First-principles data

Calculations on chalcopyrite magnesium silicon arsenide with G0W0@r2SCAN, before the exciton yield a calculated G₀W₀ quasiparticle gap (excitonic effects neglected) of 2.12 eV.
With r2SCAN+rVV10, we obtain for Er2MgSe4 (#227) a volumetric mass density of 5.91 g cm⁻³ and a formation energy with respect to competing phases of 2 meV/atom.
Calculations on ZnAlAsSe (#160) with TASK yield a calculated offset of the lowest direct gap above the band gap from the TASK meta-GGA of 0.00 eV.
Calculations on the (101) surface of SrMg8Al4 (#139) with r²SCAN yield a specific surface energy of 0.8 J/m².